DFT results

Formula	Symmetry	System	Method	Remark	Surface energy [J/m²]
(0001) SrPbTe2 surface	R-3m	-	r2SCAN+rVV10	-	0.5
C14 HfAl2	P63/mmc	(0001) surface	r²SCAN	-	1.7
(011) GaAl2Te3 surface	Cmc21	-	r2SCAN+D4	may be polar	0.4
(001) BaLaZr3Os2SnS surface	P4/nmm	-	GGA-PBEsol	-	0.4